ZnCdMg<sub>2</sub>Se<sub>3</sub>S in Cm by DFT-HSE06 (remark: doubtful: it includes the strain energy of another functional's geometry) → Mg<sub>2</sub>CdZnSe<sub>4</sub>–Mg<sub>2</sub>CdZnS<sub>4</sub> mixing energy (Cm endmembers as reference) -6.627 meV/atom